First-principles data

According to HSE06, Ge3S8V (Immm, orthorhombic) (remark: not the ground state; doubtful: the cell and its end members may not have kept one structure) has a mixing enthalpy with respect to P42/mnm VS2 and P42/mnm GeS2 of 0.424 meV per atom.